Simulation summary

crystal; symmetry; system; theory; computed VBM–CBM gap [eV]
dilithium metasilicate (Li₂SiO₃); Cmc2₁; +3.6% uniaxial strain along [010], other dimensions held; HSE06@PBE; 6.85